Relaxed structures from a DFT study of these cases:
- Fe on Ga's site with added H near the interface of amorphous HfO2 on amorphous InGaZnO4
- Fe on Ga's site near the interface of amorphous HfO2 on amorphous InGaZnO4

They can include metastable forms and reference structures, such as a clean host or a free molecule. Learned potentials proposed many of the starting structures, and made any amorphous part.

A periodic cell (FeGa19Hf40In20O160Zn20, charge +4, net moment 1 μB), relaxed in r2SCAN:
260
Lattice="11 0 0 0 11 0 0 0 26.3517" pbc="T T T"
O 7.793 0.93 0.133
O 5.947 8.358 0.141
In 1.665 9.305 0.195
O 5.155 0.057 0.47
O 4.239 5.695 0.466
O 3.336 8.216 0.738
Ga 0.92 4.33 0.751
In 9.443 2.132 0.876
O 10.366 5.575 0.873
Zn 5.21 2.016 0.998
O 0.134 7.98 1.107
Zn 6.938 7.453 1.58
O 7.544 9.727 1.597
O 7.13 5.367 1.734
In 4.783 9.522 1.809
In 9.687 9.576 1.84
In 1.903 1.032 1.925
O 0.755 10.296 1.85
O 1.867 5.441 1.968
Zn 7.2 0.557 2.053
O 0.934 2.924 2.1
O 3.693 2.118 2.241
Ga 8.976 5.476 2.221
O 6.675 2.389 2.332
O 8.723 7.429 2.309
Ga 0.599 6.784 2.435
In 3.576 6.63 2.497
O 9.212 0.792 2.617
O 9.246 3.623 2.62
O 5.345 7.736 2.848
O 3.209 10.419 2.89
Zn 2.894 3.712 2.963
Zn 6.159 4.152 2.975
O 1.884 7.819 3.225
O 5.871 10.884 3.397
O 4.462 4.81 3.507
O 10.411 5.927 3.615
Ga 1.578 9.626 3.587
Zn 4.222 0.917 3.753
In 0.087 3.87 3.82
Zn 8.174 2.459 3.872
O 10.284 9.286 3.913
O 1.202 0.609 4.105
In 9.095 7.592 4.536
In 10.173 0.353 4.593
O 7.612 5.995 4.627
O 1.961 4.01 4.682
In 5.787 7.181 4.846
Ga 6.814 10.37 4.873
O 6.752 3.277 5.013
O 3.654 6.748 4.952
O 7.28 8.654 5.036
O 8.148 0.674 5.229
O 10.137 2.644 5.179
O 3.74 1.728 5.439
O 2.049 9.437 5.45
In 3.621 4.721 5.673
Ga 7.224 4.787 5.963
In 2.007 0.583 6.098
Zn 5.461 2.115 6.072
Ga 2.946 7.977 6.086
O 5.94 0.036 6.38
O 5.558 5.52 6.413
O 9.901 7.507 6.496
O 10.92 10.736 6.512
O 4.712 8.394 6.733
Zn 0.351 8.802 6.793
Ga 10.663 3.067 6.903
Ga 7.818 0.977 7.068
O 8.332 4.894 7.439
O 1.814 7.439 7.408
O 1.027 1.923 7.542
O 0.091 4.762 7.469
Ga 4.795 10.082 7.471
Ga 9.778 6.087 7.609
O 6.561 2.24 7.676
O 9.256 2.158 7.764
O 3.209 4.332 7.798
Zn 5.403 6.886 7.827
O 3.078 10.679 7.769
O 8.453 10.63 8.143
Zn 1.745 5.666 8.185
In 10.443 0.435 8.469
Zn 2.268 2.745 8.723
O 7.062 7.3 8.748
O 0.54 9.544 8.866
In 7.913 3.403 8.956
O 5.634 10.348 9.101
Zn 5.705 1.319 9.32
In 7.546 9.191 9.252
Ga 2.337 9.879 9.296
O 4.137 2.449 9.445
O 4.511 6.23 9.404
O 10.2 6.708 9.379
Ga 4.401 4.344 9.523
O 3.719 8.747 9.882
O 6.268 4.386 10.047
O 2.1 5.641 10.145
Ga 10.82 8.365 10.122
O 7.262 1.841 10.325
O 10.171 0.949 10.458
O 1.596 2.752 10.601
O 9.027 3.939 10.644
In 6.386 6.502 10.592
Ga 3.131 7.114 10.607
O 2.36 0.071 10.658
O 9.173 9.101 10.672
Ga 9.652 5.661 10.828
Fe 4.832 9.885 10.963
O 1.388 8.108 11.102
O 6.304 8.929 11.1
O 5.211 0.502 11.351
In 8.409 0.517 11.429
In 3.401 1.774 11.375
Zn 0.689 0.463 11.547
O 3.764 4.049 11.546
Ga 1.737 4.37 11.469
O 8.22 6.479 11.625
Zn 6.915 3.274 11.745
O 0.011 5.068 11.933
O 4.604 6.794 11.93
In 9.917 3.163 12.476
O 4.192 9.459 12.507
O 0.027 9.898 12.633
Ga 4.499 5.166 12.797
In 8.793 8.538 12.771
O 8.112 2.123 12.912
Ga 1.054 8.374 12.991
O 0.178 1.655 13.126
O 6.214 4.486 13.113
O 8.07 10.507 13.17
O 3.078 1.09 13.325
Zn 5.499 8.154 13.281
O 1.666 4 13.391
O 2.028 6.761 13.445
O 10.471 7.384 13.372
Zn 7.781 5.789 13.647
O 7.229 7.636 13.739
O 9.447 4.604 13.976
Hf 0.32 5.633 14.097
Zn 10.659 10.94 14.141
Zn 3.399 10.332 14.188
Hf 1.83 2.259 14.384
O 4.224 5.511 14.591
Hf 7.728 1.004 14.748
O 1.925 8.974 14.67
O 4.673 8.293 15.047
O 5.977 2.324 15.134
Hf 3 7.139 15.22
Hf 5.604 4.254 15.391
O 9.341 0.074 15.505
O 1.02 0.412 15.567
O 7.264 5.292 15.627
O 8.807 2.49 15.762
O 3.296 2.798 15.775
O 0.573 2.926 15.796
O 1.703 5.595 15.814
O 6.416 10.931 15.836
O 10.259 6.047 15.854
O 3.86 10.681 16.052
Hf 9.081 4.445 16.21
Hf 4.787 1.355 16.548
Hf 5.67 9.179 16.613
Hf 10.397 1.441 16.748
Hf 1.205 9.717 16.736
O 7.412 8.273 16.764
O 2.312 7.864 17.055
O 10.739 8.275 17.06
O 5.401 4.344 17.341
Hf 1.917 3.443 17.378
Hf 0.583 6.425 17.393
O 10.77 4.212 17.62
O 4.946 7.456 17.714
O 10.522 10.646 17.823
Hf 8.945 8.895 17.939
O 8.203 4.732 18.002
O 5.974 1.53 18.141
Hf 6.584 6.188 18.08
O 1.091 1.864 18.273
O 3.532 2.316 18.257
O 2.312 10.251 18.253
O 9.326 1.989 18.373
O 2.055 5.197 18.517
O 5.108 9.899 18.532
O 7.95 10.488 18.585
O 8.01 7.348 19.024
Hf 3.485 8.507 18.967
Hf 5.314 3.295 19.203
O 10.546 6.133 19.196
Hf 9.674 3.843 19.339
Hf 2.567 0.87 19.568
O 1.606 7.809 19.642
Hf 9.566 0.439 19.672
O 5.721 5.466 19.659
Hf 6.253 0.132 19.75
O 9.912 8.932 19.898
O 6.966 2.897 20.231
Hf 1.275 5.762 20.346
O 4.638 1.312 20.384
O 0.487 0.214 20.535
O 0.418 3.979 20.625
Hf 9.212 6.976 20.632
O 4.189 7.643 20.646
O 2.949 9.97 20.571
O 4.129 3.857 20.746
O 8.72 4.998 20.709
O 9.669 2.217 20.803
O 8.003 0.178 20.968
Hf 0.767 9.168 20.987
O 2.272 1.981 21.283
Hf 4.545 5.751 21.535
O 5.933 9.825 21.452
O 0.049 7.029 21.682
Hf 0.382 2.189 21.838
Hf 7.583 3.746 21.931
O 2.433 5.951 21.965
O 7.936 7.733 21.983
Hf 4.092 9.224 22.238
Hf 4.119 2.326 22.255
O 6.329 5.302 22.283
Hf 7.84 9.751 22.421
O 10.008 9.592 22.513
O 1.989 8.684 22.562
O 3.997 0.216 22.827
O 6.145 2.505 22.935
O 4.028 4.275 23.147
O 4.953 7.389 23.166
O 8.742 2.71 23.332
O 8.531 5.276 23.27
O 0.609 0.769 23.449
Hf 1.383 6.963 23.422
O 0.429 3.338 23.523
Hf 7.091 6.708 23.629
O 8.438 0.044 24.056
O 7.128 8.754 24.12
O 3.262 2.127 24.281
Hf 9.746 4.197 24.395
Hf 10.354 10.397 24.354
O 6.066 0.258 24.547
O 10.873 6.021 24.51
Hf 7.255 1.927 24.569
O 3.797 9.279 24.561
O 2.785 6.343 24.733
Hf 4.081 0.247 24.859
O 0.515 8.609 24.863
Hf 1.201 2.001 25.023
O 5.672 5.745 25.029
Hf 3.987 4.22 25.081
Hf 4.378 7.433 25.318
O 8.211 6.536 25.506
O 5.546 2.998 25.715
O 8.264 3.467 25.728
Hf 7.19 9.959 25.779
O 10.727 0.771 25.906
Hf 10.025 7.242 25.881
O 10.794 3.267 26.02
O 2.265 3.659 26.012
O 9.23 9.258 25.951
O 2.342 0.404 26.122
Zn 6.993 4.859 26.212

A periodic cell (FeGa19Hf40In20O160Zn20, net moment 1 μB), relaxed in r2SCAN:
260
Lattice="11 0 0 0 11 0 0 0 26.3517" pbc="T T T"
O 7.873 1.056 0.06
O 6.053 8.404 0.105
In 1.72 9.323 0.238
O 4.382 5.712 0.428
O 5.182 0.09 0.469
Ga 0.87 4.343 0.715
O 3.437 8.274 0.663
In 9.532 2.163 0.894
O 10.381 5.606 0.888
Zn 5.232 2.029 0.99
O 0.204 7.972 1.124
O 7.627 9.789 1.535
Zn 6.974 7.497 1.586
O 7.179 5.428 1.684
In 4.844 9.572 1.825
In 1.881 1.05 1.913
In 9.693 9.56 1.865
O 0.74 10.304 1.857
O 0.748 2.848 1.985
O 1.845 5.372 1.986
Zn 7.259 0.599 2.085
O 3.657 2.165 2.201
Ga 8.993 5.518 2.233
In 3.637 6.609 2.189
O 8.776 7.46 2.313
O 6.61 2.425 2.36
Ga 0.652 6.777 2.476
O 9.221 3.671 2.641
O 9.242 0.879 2.669
O 5.357 7.75 2.781
O 3.202 10.456 2.83
Zn 2.957 3.789 2.902
Zn 6.185 4.215 2.896
O 1.988 7.835 3.133
O 5.846 10.857 3.432
O 4.51 4.907 3.474
O 10.46 5.938 3.644
Ga 1.623 9.625 3.586
Zn 4.234 0.948 3.715
Zn 8.145 2.451 3.847
In 0.098 3.849 3.793
O 10.318 9.297 3.933
O 1.218 0.623 4.107
O 7.663 5.975 4.528
In 9.113 7.606 4.524
In 10.181 0.38 4.608
O 1.993 4.006 4.586
In 5.786 7.163 4.745
Ga 6.812 10.37 4.894
O 6.773 3.255 5.038
O 3.678 6.843 4.982
O 7.272 8.639 5.006
O 10.184 2.644 5.199
O 8.155 0.661 5.26
O 3.743 1.728 5.401
O 2.079 9.451 5.447
In 3.634 4.824 5.567
Ga 7.263 4.798 5.891
In 2.023 0.625 6.103
Zn 5.424 2.159 6.085
Ga 3.006 8.033 6.164
O 5.639 5.591 6.325
O 5.972 0.063 6.41
O 9.906 7.527 6.478
O 10.951 10.741 6.508
O 4.749 8.479 6.787
Zn 0.381 8.805 6.782
Ga 10.621 3.066 6.946
Ga 7.727 0.979 7.11
O 0.062 4.779 7.431
O 8.336 4.889 7.391
O 1.801 7.447 7.406
O 0.989 1.934 7.605
O 3.262 4.514 7.587
Ga 9.746 6.111 7.593
Ga 4.861 10.138 7.567
O 6.454 2.261 7.72
Zn 5.575 6.953 7.734
O 3.133 10.752 7.744
O 9.184 2.167 7.769
Zn 1.721 5.629 8.106
O 8.431 10.601 8.116
In 10.389 0.396 8.45
O 7.226 7.248 8.679
In 7.808 3.476 8.937
O 0.587 9.553 8.851
Zn 1.998 2.284 9.171
O 5.713 10.429 9.174
Ga 4.183 4.542 9.269
O 4.534 6.428 9.274
O 10.267 6.69 9.329
In 7.563 9.167 9.293
Ga 2.368 10.003 9.29
Zn 5.49 1.46 9.453
O 3.909 2.692 9.552
O 6.099 4.456 10.033
O 3.649 8.888 9.958
O 2.393 5.425 10.109
Ga 10.901 8.345 10.084
O 2.143 0.483 10.309
O 7.19 1.958 10.279
O 10.101 0.939 10.415
Ga 3.167 7.16 10.542
O 9.075 3.967 10.556
In 6.338 6.576 10.56
O 9.275 9.034 10.622
Ga 9.642 5.699 10.773
O 1.331 2.788 10.949
Fe 4.946 9.962 11.012
O 1.399 7.925 11.086
O 6.469 8.719 11.089
In 8.321 0.644 11.361
O 5.064 0.764 11.354
Zn 0.64 0.598 11.58
In 3.352 1.872 11.589
Ga 1.696 4.444 11.639
O 8.191 6.415 11.626
Zn 6.717 3.305 11.718
O 0.002 5.246 11.917
O 4.536 6.767 11.907
O 3.48 3.949 12.142
In 9.864 3.234 12.436
In 8.576 8.432 12.562
O 0.249 9.942 12.565
O 4.312 9.541 12.669
O 7.921 2.167 12.883
Ga 4.456 5.24 12.903
Ga 1.042 8.326 12.969
O 8.068 10.497 13.024
O 6.175 4.524 13.149
O 10.757 1.552 13.195
O 2.614 1.006 13.322
Zn 5.518 8.263 13.338
O 2.009 6.685 13.447
O 10.383 7.486 13.386
O 1.155 3.908 13.591
Zn 7.756 5.785 13.712
O 7.192 7.614 13.834
O 9.381 4.596 13.985
Zn 10.245 10.713 13.953
Hf 0.216 5.72 14.136
Zn 3.302 10.314 14.11
Hf 1.41 2.115 14.468
Hf 7.41 0.969 14.616
O 4.251 5.506 14.734
O 1.872 8.871 14.701
O 5.641 2.253 15.053
O 4.696 8.245 15.209
Hf 2.995 7.135 15.254
Hf 5.673 4.229 15.395
O 8.951 10.876 15.393
O 0.654 0.315 15.512
O 8.411 2.355 15.718
O 7.34 5.207 15.682
O 6.083 10.834 15.711
O 2.863 2.609 15.842
O 1.639 5.659 15.826
O 0.068 2.791 15.928
O 10.186 6.014 15.916
O 3.353 10.725 16.027
Hf 9.188 4.259 16.195
Hf 4.517 1.258 16.511
Hf 9.986 1.151 16.573
Hf 5.82 9.021 16.707
Hf 1.315 9.743 16.696
O 7.513 8.071 16.901
O 2.405 7.867 17.113
O 10.807 8.268 17.113
O 5.377 4.257 17.326
Hf 0.596 6.417 17.439
Hf 1.762 3.354 17.477
O 10.885 4.341 17.648
O 5.072 7.385 17.836
O 10.482 10.607 17.825
O 5.845 1.458 18.026
O 8.305 4.612 17.96
Hf 6.745 6.1 18.123
Hf 9.037 8.763 18.119
O 9.329 1.991 18.298
O 3.465 2.275 18.257
O 2.26 10.276 18.329
O 2.114 5.146 18.547
O 5.114 9.898 18.486
O 7.973 10.417 18.558
O 1.022 1.988 18.663
Hf 3.55 8.496 18.984
Hf 5.215 3.207 19.142
O 8.112 7.184 19.171
Hf 9.829 3.79 19.304
O 10.586 6.123 19.312
Hf 9.662 0.432 19.639
Hf 6.307 0.238 19.728
Hf 2.554 0.843 19.674
O 5.837 5.292 19.676
O 1.662 7.772 19.663
O 9.974 8.908 19.967
O 6.842 2.498 20.152
O 4.556 1.265 20.361
Hf 1.387 5.768 20.366
O 8.634 4.787 20.54
O 0.507 0.162 20.603
O 4.269 7.587 20.624
O 2.996 9.918 20.594
O 0.43 4.035 20.722
O 9.685 2.212 20.763
O 4.164 3.825 20.78
O 8.102 0.171 20.92
Hf 9.257 6.707 20.895
Hf 0.793 9.116 21.021
O 2.267 1.991 21.38
O 5.977 9.916 21.425
Hf 4.678 5.717 21.571
Hf 7.535 3.532 21.724
O 0.165 7.025 21.741
O 7.893 7.829 21.845
Hf 0.379 2.242 21.871
O 2.554 5.936 21.977
Hf 4.179 9.222 22.237
Hf 4.123 2.329 22.312
O 6.516 5.2 22.27
Hf 7.893 9.778 22.388
O 2.076 8.688 22.59
O 10.059 9.55 22.565
O 4.026 0.218 22.831
O 6.159 2.416 22.868
O 8.963 5.657 22.861
O 5.083 7.383 23.072
O 4.15 4.284 23.201
O 8.708 2.9 23.253
O 0.602 0.814 23.448
Hf 1.53 6.963 23.443
O 0.403 3.398 23.518
Hf 7.251 6.722 23.549
O 8.507 0.119 24.011
O 7.248 8.761 24.111
O 3.255 2.115 24.288
Hf 9.685 4.425 24.341
Hf 10.392 10.416 24.366
O 3.959 9.262 24.498
O 6.112 0.308 24.567
Hf 7.307 1.994 24.574
O 0.097 6.022 24.599
O 2.952 6.337 24.695
Hf 4.116 0.236 24.861
O 5.891 5.84 24.873
O 0.609 8.631 24.882
Hf 1.194 2.062 25
Hf 3.996 4.347 25.167
O 8.485 6.351 25.262
Hf 4.581 7.419 25.304
O 8.232 3.607 25.607
O 5.563 3.066 25.723
Hf 7.266 10.026 25.788
O 10.786 0.807 25.918
O 10.737 3.346 25.923
Hf 10.152 7.274 25.864
O 9.295 9.252 25.904
O 2.256 3.688 26.006
O 2.376 0.387 26.113
Zn 6.846 4.831 26.235

A periodic cell (FeGa19Hf40In20O160Zn20, charge +1, net moment 2 μB), relaxed in r2SCAN:
260
Lattice="11 0 0 0 11 0 0 0 26.3517" pbc="T T T"
O 7.87 1.05 0.065
O 6.048 8.407 0.106
In 1.714 9.324 0.235
O 4.385 5.71 0.429
O 5.175 0.094 0.474
Ga 0.876 4.338 0.717
O 3.431 8.274 0.66
In 9.534 2.164 0.884
O 10.39 5.61 0.895
Zn 5.216 2.031 0.985
O 0.201 7.972 1.123
O 7.628 9.781 1.536
Zn 6.971 7.509 1.59
O 7.184 5.44 1.667
In 4.832 9.57 1.821
In 1.879 1.047 1.906
In 9.69 9.55 1.862
O 0.731 10.304 1.857
O 0.742 2.842 1.988
O 1.844 5.36 1.999
Zn 7.247 0.599 2.069
O 3.65 2.164 2.21
Ga 8.995 5.519 2.23
In 3.627 6.61 2.177
O 8.772 7.457 2.326
O 6.587 2.43 2.369
Ga 0.644 6.769 2.473
O 9.218 3.677 2.641
O 9.223 0.897 2.671
Zn 6.158 4.235 2.829
O 5.344 7.747 2.785
O 3.192 10.449 2.84
Zn 2.954 3.79 2.913
O 1.983 7.826 3.133
O 5.842 10.857 3.425
O 4.513 4.909 3.486
Ga 1.606 9.615 3.58
Zn 4.226 0.942 3.714
O 10.457 5.935 3.652
Zn 8.116 2.466 3.813
In 0.096 3.847 3.792
O 10.306 9.297 3.936
O 1.208 0.611 4.107
O 7.649 5.969 4.538
In 9.099 7.601 4.526
In 10.167 0.386 4.591
O 1.992 3.986 4.606
In 5.766 7.14 4.74
Ga 6.807 10.356 4.881
O 3.655 6.812 5.008
O 7.251 8.624 5.022
O 6.801 3.231 5.08
O 10.21 2.639 5.213
O 8.15 0.644 5.259
O 3.734 1.705 5.415
O 2.029 9.421 5.457
In 3.633 4.794 5.585
Ga 7.26 4.797 5.903
In 1.992 0.621 6.091
Zn 5.428 2.157 6.054
Ga 2.973 8.011 6.166
O 5.627 5.578 6.346
O 5.961 0.067 6.395
O 9.903 7.52 6.484
O 10.92 10.747 6.511
O 4.716 8.476 6.781
Zn 0.364 8.807 6.759
Ga 10.645 3.063 6.951
Ga 7.728 1 7.08
O 8.32 4.921 7.42
O 0.069 4.771 7.471
O 1.8 7.447 7.458
Ga 4.814 10.152 7.505
O 0.995 1.917 7.632
O 3.261 4.453 7.622
Ga 9.762 6.107 7.602
O 6.451 2.264 7.713
Zn 5.526 6.952 7.736
O 3.079 10.724 7.734
O 9.184 2.185 7.769
Zn 1.741 5.613 8.12
O 8.387 10.643 8.149
In 10.367 0.402 8.443
O 7.142 7.309 8.73
In 7.804 3.471 8.928
O 0.548 9.556 8.87
O 5.606 10.454 9.15
Zn 2.048 2.229 9.17
Ga 4.197 4.511 9.285
O 4.493 6.414 9.282
In 7.501 9.22 9.305
Ga 2.334 9.952 9.27
Zn 5.527 1.45 9.392
O 10.214 6.694 9.357
O 3.957 2.631 9.602
O 6.087 4.463 10.007
O 3.649 8.848 9.969
O 2.385 5.376 10.139
Ga 10.844 8.352 10.097
O 7.162 1.947 10.294
O 2.25 0.403 10.361
O 10.118 0.958 10.41
In 6.304 6.571 10.564
Ga 3.135 7.109 10.562
O 9.209 9.064 10.636
O 8.928 3.991 10.657
Ga 9.594 5.705 10.809
O 1.393 2.719 10.952
Fe 4.816 9.957 10.963
O 1.383 7.927 11.059
O 6.288 8.857 11.079
O 5.144 0.601 11.434
In 8.341 0.649 11.365
Zn 0.671 0.616 11.557
In 3.419 1.845 11.607
O 8.155 6.504 11.621
Zn 6.837 3.383 11.704
Ga 1.697 4.386 11.656
O 10.981 5.193 11.9
O 4.542 6.753 11.909
O 3.514 3.916 12.146
In 9.864 3.236 12.491
O 0.232 9.935 12.534
In 8.65 8.477 12.639
O 4.169 9.475 12.583
O 7.956 2.17 12.887
Ga 4.476 5.219 12.907
Ga 1.066 8.334 12.954
O 8.048 10.508 13.025
O 6.212 4.553 13.139
O 10.815 1.558 13.184
O 2.695 1.008 13.342
Zn 5.481 8.279 13.306
O 2.019 6.688 13.431
O 10.409 7.478 13.369
O 1.184 3.913 13.577
Zn 7.743 5.835 13.741
O 7.176 7.671 13.811
O 9.378 4.63 13.992
Zn 10.324 10.743 13.973
Hf 0.234 5.717 14.141
Zn 3.303 10.292 14.139
Hf 1.462 2.12 14.476
Hf 7.441 0.975 14.623
O 4.267 5.514 14.729
O 1.872 8.877 14.684
O 5.672 2.264 15.048
Hf 3.001 7.138 15.247
O 4.683 8.286 15.157
Hf 5.684 4.235 15.405
O 9 10.899 15.38
O 0.698 0.327 15.504
O 8.447 2.374 15.715
O 7.342 5.236 15.687
O 6.108 10.84 15.698
O 2.903 2.634 15.835
O 1.647 5.662 15.816
O 0.114 2.806 15.911
O 10.201 6.03 15.911
O 3.385 10.726 16.038
Hf 9.193 4.282 16.203
Hf 4.542 1.27 16.511
Hf 10.023 1.178 16.579
Hf 5.817 9.028 16.694
Hf 1.312 9.743 16.712
O 7.515 8.091 16.89
O 2.406 7.875 17.096
O 10.811 8.272 17.115
O 5.385 4.253 17.325
Hf 0.605 6.423 17.445
Hf 1.779 3.364 17.476
O 10.889 4.344 17.64
O 5.065 7.381 17.793
O 10.502 10.616 17.811
O 5.859 1.458 18.024
O 8.306 4.623 17.958
Hf 6.747 6.107 18.124
Hf 9.039 8.769 18.117
O 9.34 1.997 18.295
O 3.476 2.278 18.253
O 2.268 10.274 18.328
O 2.119 5.155 18.541
O 5.131 9.891 18.479
O 1.032 1.983 18.635
O 7.988 10.429 18.554
Hf 3.557 8.498 18.982
Hf 5.224 3.206 19.148
O 8.113 7.193 19.165
Hf 9.838 3.795 19.306
O 10.589 6.124 19.306
Hf 9.669 0.433 19.638
O 1.665 7.773 19.649
Hf 6.318 0.237 19.731
Hf 2.564 0.846 19.672
O 5.838 5.296 19.67
O 9.98 8.922 19.959
O 6.851 2.498 20.152
O 4.565 1.266 20.356
Hf 1.392 5.772 20.368
O 8.636 4.789 20.536
O 0.518 0.166 20.596
O 4.276 7.584 20.612
O 3.008 9.919 20.587
O 0.44 4.035 20.711
O 9.694 2.213 20.76
O 4.171 3.825 20.78
O 8.11 0.172 20.919
Hf 9.259 6.706 20.894
Hf 0.797 9.12 21.016
O 2.274 1.994 21.372
O 5.984 9.917 21.421
Hf 4.681 5.718 21.573
Hf 7.541 3.533 21.727
O 0.169 7.026 21.733
O 7.898 7.83 21.841
Hf 0.387 2.239 21.869
O 2.558 5.94 21.976
Hf 4.183 9.225 22.235
Hf 4.129 2.33 22.314
O 6.519 5.199 22.267
Hf 7.898 9.778 22.387
O 2.081 8.69 22.582
O 10.064 9.552 22.559
O 4.031 0.219 22.828
O 6.163 2.415 22.868
O 8.967 5.655 22.856
O 5.085 7.384 23.065
O 4.152 4.284 23.201
O 8.711 2.899 23.255
O 0.607 0.814 23.445
Hf 1.535 6.966 23.444
O 0.408 3.399 23.514
Hf 7.254 6.721 23.544
O 8.508 0.117 24.012
O 7.252 8.757 24.11
O 3.257 2.113 24.286
Hf 9.692 4.422 24.337
Hf 10.395 10.417 24.363
O 3.96 9.261 24.494
O 6.114 0.303 24.57
Hf 7.308 1.99 24.575
O 0.1 6.022 24.594
O 2.954 6.338 24.695
Hf 4.117 0.235 24.86
O 5.892 5.843 24.868
O 0.611 8.63 24.877
Hf 1.198 2.063 24.998
Hf 4.001 4.347 25.167
O 8.489 6.339 25.26
Hf 4.582 7.421 25.299
O 8.243 3.596 25.613
O 5.567 3.065 25.721
Hf 7.269 10.02 25.785
O 10.786 0.809 25.915
O 10.745 3.35 25.92
Hf 10.156 7.272 25.858
O 9.297 9.248 25.901
O 2.264 3.683 26.012
O 2.375 0.385 26.113
Zn 6.868 4.841 26.214
